substrate-free ultrathin HfO2 film (polar orthorhombic Pmn21 parent phase, (110) orientation, 5 cation layers), hkl in the 3.4 × 5.1 × 3.8 Å cell setting, 1 HF/47 Å² adsorbed on each face | r²SCAN+rVV10 (remark: not checked against measurements) | surface energy σ (mean of both faces, relative to the crystal and free HF at 0 K) 0.86 J/m² | formation energy relative to monoclinic P21/c bulk and gas-phase HF at 0 K 360.5 meV per cation | E(parent bulk) − E(monoclinic P21/c bulk) 109.9 meV per cation | ΔE_ads per HF vs. the bare slab (exothermic if negative) -2.325 eV
polar o-phase (Pca21) ZrO2 (111) film with 5 layers of metal ions and vacuum on both sides, P along [001], double-sided H2O adsorption (1 per face) with 1 H⁺ removed at P+ and re-adsorbed at P−, all per 46 Å² cell | one-shot HSE06 on r²SCAN+rVV10 orbitals and geometries (remark: not checked against measurements) | surface energy σ (mean of both faces, relative to the crystal and free H2O at 0 K) 0.72 J/m² | formation energy relative to monoclinic P21/c bulk and gas-phase H2O at 0 K 268.7 meV per cation | E(parent bulk) − E(monoclinic P21/c bulk) 62.4 meV per cation | reaction energy per cell of the bare film taking up H2O (negative when exothermic) -2.988 eV
antipolar o-Hf0.5Zr0.5O2 (010) film (Pbca, freestanding, 6 cation layers thick), indexed on a 10.0 × 5.2 × 5.1 Å cell, Hf and Zr in alternate planes, in-plane lattice relaxed, with areas as cut, bare | one-shot HSE06 on r²SCAN+rVV10 orbitals and geometries (remark: not checked against measurements) | surface energy σ (mean of both faces) 1.64 J/m² | excess energy over the monoclinic bulk crystal (space group P21/c) 487.1 meV per cation | E(parent bulk) − E(monoclinic P21/c bulk) 54.8 meV per cation